First-principles data

compound, space group, system, theory, result
PbCsI₃, Cmcm, "ε_biax = +1.6% in the (001) plane, all other strains zero", r²SCAN, median energy of optical excitations 5.039 eV; strain-induced change in total energy 1.969 meV per atom; average of the two in-plane principal stresses (tension taken as positive) 0.430 GPa
Mn₂Pb₂STe₃, C2/m, in the unit cell of Pb₂Cd₂STe₃, r²SCAN, calculated energy band gap 0.49 eV